DFT results

formula	case	theory	remark	core-level Al 2p3/2 binding energy (from the Fermi level, calibrated to one measured line) [eV]	core-level Al 2p3/2 binding-energy shift (relative to the substrate's own line) [eV]
clean Al(111)	surface Al atom (bonded to 6 Al, and to F of the adsorbate; 0.4 Å above the adsorbate-free surface's top heavy atom; one of 2 alike) beside reacted MoF6 (split into F4Mo (on Al) and 2 × F (on Al)), adsorbed at a surface density of 0.91 × 10¹⁴ per cm²	PBEsol ΔSCF on r2SCAN+rVV10 geometries	its lab check passed, but had no case like this; other products may be lower	73.27	0.62